Computed values

[DFT (PBEsol)] cubic MgLi2 (Fd-3m, no. 227), under biaxial strain of +2% in the (001) plane, other dimensions fixed: N(E) within ~0.2 eV of EF = 0.535 states/eV per atom, strain energy = 2.286 meV per atom, mean in-plane stress σ∥ (positive = tensile) = 0.975 GPa
[vdW-DF-cx] zinc-blende SnGe (remark: doubtful): N(E) within ~0.2 eV of EF = 0.042 states/eV per atom
[DFT (PBE)] Fe2CoPd (P4/mmm), +1.6% uniaxial strain along [100], other dimensions held: N(E) within ~0.2 eV of EF = 0.712 states/eV per atom, mean Fermi speed = 3.371 10⁵ m/s, spin polarisation near the Fermi level = -59.83 %, maximum site-projected spin moment = 2.894 μB, strain energy = 2.448 meV per atom, stress along the uniaxial loading direction (positive for tension) = 4.132 GPa
[vdW-DF-cx] hexagonal Ta2Mo3C5 (P-6m2, no. 187): N(E) within ~0.2 eV of EF = 0.416 states/eV per atom